Simulation summary

adsorbed copper cluster of 2 atoms on clean α-MoO<sub>3</sub>(010), most stable configuration found, no reaction with the surface by DFT-PBEsol (remark: the same calculation in r2SCAN+rVV10 missed its lab check; may include a change of the surface itself) -> binding energy per atom against isolated adatoms (positive if bound) 0.14 eV, energy to detach one atom as an isolated adatom 0.27 eV, energy per atom relative to the bulk metal 0.94 eV, binding energy per atom against free atoms (positive if bound) 3.14 eV
a 4-atom Ru cluster on bare GaN(10-10), lowest form found, unreacted with the surface by r2SCAN+rVV10 (remark: this method missed its lab check; a larger cell may hold a lower, longer shape) -> binding energy per atom against isolated adatoms (positive if bound) 1.38 eV, energy to detach one atom as an isolated adatom 2.04 eV, energy per atom relative to the bulk metal 2.30 eV, binding energy per atom against free atoms (positive if bound) 4.37 eV, energy to split into adsorbed clusters of 2 and 2 atoms 1.14 eV
AlN(10-10)-supported Pt_2 cluster (bare support), most stable configuration found, no reaction with the surface by rev-vdW-DF2 (remark: the same calculation in r2SCAN+rVV10 missed its lab check) -> binding energy per atom against isolated adatoms (positive if bound) 0.20 eV, energy to detach one atom as an isolated adatom 0.40 eV, energy per atom relative to the bulk metal 1.49 eV
adsorbed antimony cluster of 4 atoms on clean α-Al<sub>2</sub>O<sub>3</sub>(0001), most stable configuration found, no reaction with the surface by r2SCAN+rVV10 (remark: this method missed its lab check) -> binding energy per atom against isolated adatoms (positive if bound) 1.42 eV, energy to detach one atom as an isolated adatom 1.85 eV, binding energy per atom against free atoms (positive if bound) 2.52 eV, energy to split into adsorbed clusters of 2 and 2 atoms 1.63 eV
a 6-atom Al cluster on bare Ge(100), with buckled dimers (p(2×2)), lowest form found, unreacted with the surface by rev-vdW-DF2 (remark: the same calculation in r2SCAN+rVV10 missed its lab check; may include a change of the surface itself; a larger cell may hold a lower, longer shape; the flat form isn't level) -> binding energy per atom against isolated adatoms (positive if bound) 0.50 eV, energy per atom relative to the bulk metal 0.22 eV, binding energy per atom against free atoms (positive if bound) 3.13 eV, energy to split into adsorbed clusters of 4 and 2 atoms -0.21 eV, energy to split into adsorbed clusters of 3 and 3 atoms -0.24 eV
Ir_3 cluster on α-cristobalite SiO<sub>2</sub>(101) with 4.9 single silanols per nm², most stable configuration found, no reaction with the surface by DFT-PBEsol (remark: the same calculation in r2SCAN+rVV10 missed its lab check; may include a change of the surface itself; rests on an intact structure that is metastable against reacting with the surface) -> binding energy per atom against isolated adatoms (positive if bound) 1.98 eV, energy to detach one atom as an isolated adatom 3.38 eV
a 6-atom Ir cluster on Si(111), with one CH3 on each top Si atom, lowest form found, unreacted with the surface by r2SCAN+rVV10 (remark: this method missed its lab check; may include a change of the surface itself; an atom lies within the surface; includes the cost of raising sunken adatoms to the surface; a larger cell may hold a lower, longer shape; rests on an intact structure that is metastable against reacting with the surface) -> binding energy per atom against isolated adatoms (positive if bound) 0.48 eV, energy to detach one atom as an isolated adatom 1.89 eV
TiC(100)-supported Ag_2 cluster (bare support), most stable configuration found, no reaction with the surface by RPBE (remark: the same calculation in r2SCAN+rVV10 missed its lab check) -> binding energy per atom against isolated adatoms (positive if bound) 0.18 eV, energy to detach one atom as an isolated adatom 0.36 eV, energy per atom relative to the bulk metal 0.81 eV, binding energy per atom against free atoms (positive if bound) 1.20 eV
a 5-atom In cluster on Ru(0001), lowest form found, unreacted with the surface by DFT-PBEsol (remark: the same calculation in r2SCAN+rVV10 missed its lab check; a larger cell may hold a lower, longer shape) -> binding energy per atom against isolated adatoms (positive if bound) 0.13 eV, energy to detach one atom as an isolated adatom 0.19 eV, binding energy per atom against free atoms (positive if bound) 3.64 eV, energy to split into adsorbed clusters of 3 and 2 atoms 0.23 eV
Rh_5 cluster on the clean wurtzite ZnO(10-10) surface, most stable configuration found, no reaction with the surface by DFT-PBEsol (remark: the same calculation in r2SCAN+rVV10 missed its lab check; the flat form isn't level) -> binding energy per atom against isolated adatoms (positive if bound) 1.76 eV, energy to detach one atom as an isolated adatom 2.59 eV, energy per atom relative to the bulk metal 2.16 eV, binding energy per atom against free atoms (positive if bound) 4.52 eV
ZrN(100)-supported Ag_4 cluster (bare support), most stable configuration found, no reaction with the surface by DFT-PBEsol (remark: the same calculation in r2SCAN+rVV10 missed its lab check; a larger cell may hold a lower, longer shape) -> binding energy per atom against isolated adatoms (positive if bound) 0.37 eV, energy to detach one atom as an isolated adatom 0.88 eV, energy per atom relative to the bulk metal 0.77 eV, binding energy per atom against free atoms (positive if bound) 2.32 eV, energy to split into adsorbed clusters of 2 and 2 atoms 1.14 eV
InP(110)-supported Ag_2 cluster (bare support), most stable configuration found, no reaction with the surface by DFT-PBEsol (remark: the same calculation in r2SCAN+rVV10 missed its lab check) -> binding energy per atom against isolated adatoms (positive if bound) 0.50 eV, energy to detach one atom as an isolated adatom 0.99 eV, energy per atom relative to the bulk metal 0.64 eV, binding energy per atom against free atoms (positive if bound) 2.45 eV
GaAs(110)-supported Cu_6 cluster (bare support), most stable configuration found, no reaction with the surface by HSE06+D3(BJ)//r2SCAN+rVV10 (remark: the same calculation in r2SCAN+rVV10 missed its lab check; an atom lies within the surface; a larger cell may hold a lower, longer shape; rests on an intact structure that is metastable against reacting with the surface) -> binding energy per atom against isolated adatoms (positive if bound) 0.71 eV, binding energy per atom against free atoms (positive if bound) 2.83 eV, energy to split into adsorbed clusters of 4 and 2 atoms 0.16 eV
a 5-atom Sb cluster on Ta(110), lowest form found, unreacted with the surface by DFT-PBEsol (remark: the same calculation in r2SCAN+rVV10 missed its lab check) -> binding energy per atom against isolated adatoms (positive if bound) 0.05 eV, energy to detach one atom as an isolated adatom 0.13 eV, binding energy per atom against free atoms (positive if bound) 4.86 eV, energy to split into adsorbed clusters of 3 and 2 atoms 0.10 eV
NiAl(110)-supported Mo_2 cluster (bare support), most stable configuration found, no reaction with the surface by r2SCAN+rVV10 (remark: this method missed its lab check) -> binding energy per atom against isolated adatoms (positive if bound) 0.89 eV, energy to detach one atom as an isolated adatom 1.77 eV, energy per atom relative to the bulk metal 2.27 eV, binding energy per atom against free atoms (positive if bound) 3.72 eV
Rh_n (n = 3) on O-precovered Mo(110) (½ ML O in threefold hollows, 2×1 periodicity), lowest-energy motif found, surface reactions not excluded by RPBE (remark: the same calculation in r2SCAN+rVV10 missed its lab check; it reacts with the surface, and a lower structure may well be missing) -> binding energy per atom against isolated adatoms (positive if bound) 0.59 eV, energy per atom relative to the bulk metal 0.27 eV, binding energy per atom against free atoms (positive if bound) 4.72 eV
a 2-atom Mn cluster on monolayer WS2, lowest form found, unreacted with the surface by DFT-PBEsol (remark: the same calculation in r2SCAN+rVV10 missed its lab check; rests on an intact structure that is metastable against reacting with the surface; its magnetic state differs between methods) -> binding energy per atom against isolated adatoms (positive if bound) 0.69 eV, energy to detach one atom as an isolated adatom 1.38 eV, binding energy per atom against free atoms (positive if bound) 1.71 eV
MgO(100)-supported Ag_4 cluster (bare support), most stable configuration found, no reaction with the surface by r2SCAN+rVV10 (remark: this method missed its lab check) -> binding energy per atom against isolated adatoms (positive if bound) 0.96 eV, energy to detach one atom as an isolated adatom 1.55 eV, energy per atom relative to the bulk metal 1.46 eV, binding energy per atom against free atoms (positive if bound) 1.72 eV, energy to split into adsorbed clusters of 2 and 2 atoms 1.03 eV
W_3 on clean β-Mo<sub>2</sub>N(001), most stable configuration found, no reaction with the surface by r2SCAN+rVV10 (remark: this method missed its lab check; rests on an intact structure that is metastable against reacting with the surface; the slab's magnetism may be an artefact) -> binding energy per atom against isolated adatoms (positive if bound) 0.69 eV, energy to detach one atom as an isolated adatom 1.39 eV, energy per atom relative to the bulk metal 2.34 eV, binding energy per atom against free atoms (positive if bound) 6.01 eV
a 5-atom Mo cluster on a free monolayer of MoS2, with one top S in 16 missing, lowest form found, unreacted with the surface by DFT-PBEsol (remark: the same calculation in r2SCAN+rVV10 missed its lab check; each separated part has a vacancy of its own) -> binding energy per atom against isolated adatoms (positive if bound) 0.53 eV
Co(0001)-supported Ru3 cluster, most stable configuration found, no reaction with the surface by r2SCAN+rVV10 (remark: this method missed its lab check; its magnetic state differs between methods) -> binding energy per atom against isolated adatoms (positive if bound) 0.27 eV, energy to detach one atom as an isolated adatom 0.55 eV, energy per atom relative to the bulk metal 1.47 eV, binding energy per atom against free atoms (positive if bound) 5.20 eV
a 3-atom Ti cluster on TiN(111), with a full layer of O in the places of the next N, lowest form found, unreacted with the surface by r2SCAN+rVV10 (remark: this method missed its lab check; its magnetic state differs between methods; an idealized termination) -> binding energy per atom against isolated adatoms (positive if bound) -0.61 eV, energy to detach one atom as an isolated adatom -0.87 eV, energy per atom relative to the bulk metal 0.23 eV, binding energy per atom against free atoms (positive if bound) 4.64 eV
Cu(111)-supported Mn4 cluster, most stable configuration found, no reaction with the surface by RPBE (remark: the same calculation in r2SCAN+rVV10 missed its lab check) -> binding energy per atom against isolated adatoms (positive if bound) 0.24 eV, energy to detach one atom as an isolated adatom 0.40 eV, binding energy per atom against free atoms (positive if bound) 2.28 eV, energy to split into adsorbed clusters of 2 and 2 atoms 0.85 eV
a 2-atom Al cluster on bare θ-TaN(0001), ending in Ta, lowest form found, unreacted with the surface by RPBE (remark: the same calculation in r2SCAN+rVV10 missed its lab check) -> binding energy per atom against isolated adatoms (positive if bound) 0.13 eV, energy to detach one atom as an isolated adatom 0.26 eV, energy per atom relative to the bulk metal -0.43 eV, binding energy per atom against free atoms (positive if bound) 3.59 eV